DFT results

Within HSE06 on r2SCAN geometries, a Zn atom (bonded to 4 O and 1 H; to 5 O without the defect; 1.92 Å from the defect) at interstitial H (charge -1; as H on metal; nearest metals In at 1.9 Å, Zn at 1.9 Å, Zn at 2.5 Å, In at 3.2 Å and In at 3.3 Å) in a-InGaZnO4 (cooling rate 3 K/ps) (remark: such values missed their lab check; a learned potential made the glass; usually not the lowest form at this charge; includes a lasting rearrangement of the glass; the sign means little, as η is near 1) is found to have a C_Q (e²qQ/h) of ⁶⁷Zn of 17.2 MHz.